- monoclinic SbO5As (space group C2/c, monoclinic): the study of doping limits (r2SCAN, against HSE06's band edges) E_pin(p-type) − E_VBM 1.75 eV, n-type doping limit below the conduction band minimum -0.81 eV
- trigonal HgSb2O6 (space group P-31m, trigonal): the study of doping limits (r2SCAN, against HSE06's band edges) E_pin(p-type) − E_VBM 2.02 eV, n-type doping limit below the conduction band minimum -1.20 eV
- monoclinic GaZn2Se3Br (space group Pm, monoclinic): the study of doping limits (r2SCAN+rVV10, against HSE06's band edges) E_pin(p-type) − E_VBM 0.78 eV, n-type doping limit below the conduction band minimum 0.44 eV, lesser of the p-type doping limit above EV and the n-type doping limit below EC 0.44 eV
- orthorhombic SrBaLi2Sb2 (space group Pmn2_1, orthorhombic): the study of doping limits (r2SCAN+rVV10, against HSE06's band edges) E_pin(p-type) − E_VBM -0.82 eV, n-type doping limit below the conduction band minimum -0.41 eV
- tetragonal SrSiAs2 (space group I-42d, tetragonal): the study of doping limits (r2SCAN, against HSE06's band edges) E_pin(p-type) − E_VBM -0.82 eV
- orthorhombic Cu2SiO3 (space group Cmc2_1, orthorhombic): the study of doping limits (r2SCAN, against HSE06's band edges) E_pin(p-type) − E_VBM -0.53 eV, n-type doping limit below the conduction band minimum 1.60 eV
- monoclinic HgKSbS3 (space group C2/c, monoclinic): the study of doping limits (r2SCAN+rVV10, against HSE06's band edges) E_pin(p-type) − E_VBM 0.77 eV, n-type doping limit below the conduction band minimum 0.69 eV, higher of the two doping limits, each measured into the gap from its band edge 0.77 eV
- monoclinic Mg2Na3SbO6 (space group C2/m, monoclinic): the study of doping limits (r2SCAN, against HSE06's band edges) E_pin(p-type) − E_VBM 0.68 eV, n-type doping limit below the conduction band minimum 0.79 eV
- trigonal MgBa2H6 (space group P-3m1, trigonal): the study of doping limits (r2SCAN, against HSE06's band edges) E_pin(p-type) − E_VBM 2.14 eV, n-type doping limit below the conduction band minimum 0.16 eV, higher of the two doping limits, each measured into the gap from its band edge 2.14 eV
- rhombohedral AuNa3S2 (space group R-3c, rhombohedral): the study of doping limits (r2SCAN, against HSE06's band edges) E_pin(p-type) − E_VBM -0.11 eV, n-type doping limit below the conduction band minimum 0.86 eV
- vacancy-ordered double perovskite cesium hexachlorostannate (space group Fm-3m, cubic): the study of doping limits (r2SCAN+rVV10, against HSE06's band edges) E_pin(p-type) − E_VBM 0.39 eV, n-type doping limit below the conduction band minimum -0.54 eV
- tetragonal ZnCdHg2S4 (space group I-4, tetragonal): the study of doping limits (r2SCAN+rVV10, against HSE06's band edges) E_pin(p-type) − E_VBM -0.01 eV, n-type doping limit below the conduction band minimum -0.41 eV
- sulvanite-type copper tantalum telluride: the study of doping limits (r2SCAN+rVV10, against HSE06's band edges) E_pin(p-type) − E_VBM -0.27 eV, n-type doping limit below the conduction band minimum 0.24 eV
- rhombohedral LaNaSe2 (space group R-3m, rhombohedral): the study of doping limits (r2SCAN+rVV10, against HSE06's band edges) E_pin(p-type) − E_VBM 0.64 eV, n-type doping limit below the conduction band minimum -0.13 eV
- CuGaI4 (space group I-4): the study of doping limits (r2SCAN, against HSE06's band edges) E_pin(p-type) − E_VBM -0.09 eV, n-type doping limit below the conduction band minimum 1.45 eV, higher of the two doping limits, each measured into the gap from its band edge 1.45 eV
- cubic OsCa2H6 (space group Fm-3m, cubic): the study of doping limits (r2SCAN, against HSE06's band edges) E_pin(p-type) − E_VBM 0.88 eV, n-type doping limit below the conduction band minimum -0.13 eV, higher of the two doping limits, each measured into the gap from its band edge 0.88 eV